crystal  case  method  remark  C_Q(¹¹⁵In) [MHz]
amorphous InGaZnO4 of low density (4.75 g/cm³)  In atom (bonded to 6 O at 2.09 to 2.42 Å), defect-free, quenched sample 2  r2SCAN with semicore states  such values missed their lab check, which had only other elements; a learned potential made the glass  -304